Cs$_{2}$Hf$_{6}$N$_{18}$RbSc$_{9}$ (space group P$\bar{3}$1m) by r²SCAN => calculated band gap 1.03 eV
Cu$_{2}$F$_{6}$Ti (space group P4$_{2}$/mnm) by r²SCAN => net moment 0.00 μB/atom
NdSmO2Br2 (space group Pmma) by r2SCANh (remark: 4f levels left out) => calculated least direct gap 5.68 eV
Cu3MoAsSe3 (space group Pma2) by r²SCAN => volume 21.8 Å³/atom